Formula, Space group, Method, Remark, CrVO4–TiVO4 mixing energy (Cmcm endmembers as reference) [meV atom⁻¹]
TiCrV2O8, C2/m, DFT-PBE, doubtful: the cell and its end members may not have kept one structure, 6.969